DFT results

MgCd3Zn2O6 (Pm), La substituting for Mg, 1 in 4; HSE06; calculated width of the largest electronic gap close to E<sub>F</sub> 1.558 eV; calculated ε(lowest unoccupied) − ε(highest occupied) 0.000 eV
HgZn3SeTe3 (Amm2), neutral Zn vacancy (next to 1 Se and 3 Te), 32-atom cell; optPBE-vdW; calculated width of the largest electronic gap close to E<sub>F</sub> 0.290 eV; calculated ε(lowest unoccupied) − ε(highest occupied) 0.000 eV
monoclinic RbBeCl<sub>3</sub> (C2/m, #12), K dopant on a Rb site, sublattice concentration 1/6; HSE06; calculated width of the largest electronic gap close to E<sub>F</sub> 6.869 eV; calculated ε(lowest unoccupied) − ε(highest occupied) 6.869 eV
monoclinic B<sub>5</sub>N<sub>2</sub>PAs<sub>2</sub> (Cm, #8); GW (G₀W₀@r2SCAN); calculated width of the largest electronic gap close to E<sub>F</sub> 1.468 eV; calculated ε(lowest unoccupied) − ε(highest occupied) 1.468 eV